PBEsol on rescaled r²SCAN geometries gives the Oᵢ defect in Ru₂Al₃ [No. 139] (another low-energy site, O with 2 Al and 4 Ru neighbors, 1.54 Å from the nearest ideal Al lattice position) (remark: not checked against measurements) an energy relative to the most stable r2SCAN site (O with 3 Al and 1 Ru neighbors) excluding zero-point energy of 0.27 eV.